clean MgO(100), surface Mg atom (bonded to 5 O; level with the surface's top heavy atom; one of 16 alike) / r2SCAN+rVV10 / minimum bond distance r_min(Mg–O): 2.08 Å / longest Mg–O bond length: 2.10 Å